RPBE on r²SCAN geometries gives a recoiling Si atom in SiO2 (α-quartz structure, bonded to 4 O, 180-atom cell at 0 K, kicked along [0.27 -1 0.73 -0.64], 49° from pointing at a bonded neighbour, on a line that passes 1.2 Å from the O atom 3.3 Å ahead, one trajectory after a recoil of 35.7 eV) (remark: not checked against measurements) an energy stored in the relaxed damage of 5.24 eV.

HSE06 gives a nearest-neighbor C_O–Sc_Hf pair in ferroelectric orthorhombic HfO2 (charge 0, spin 1/2, on the O site with 3 Hf at a mean 2.10 Å, about C1 symmetry, nucleus: Sc with 6 O at 2.05 to 2.31 Å and 1 C at 2.21 Å, part of the defect, 2.21 Å from the atom with the most spin) (remark: not checked against measurements; this charge is never the stable one; the electron may be partly the host's own) a quadrupole coupling eQVzz/h of ⁴⁵Sc of 24.2 MHz and a field-gradient asymmetry η of 0.77.